formula, space group, functional, result
Sr3Pd8Ag, #160, r²SCAN, principal EFG component Vzz at the Ag site -1.71 ×10²¹ V/m²; η of the EFG at Ag 0.00
Ra2MnTaO6, I4/mmm, r2SCAN+U, hole eff. mass (ab plane) 2.9 m_0; hole effective mass along c 0.37 m_0